Calculated properties

Q: What does r2SCAN with HSE06 band edges give for a substitutional gadolinium impurity at the gallium site in wurtzite gallium nitride (P6₃mc)?
A: The only stable charge state is 0.00 e.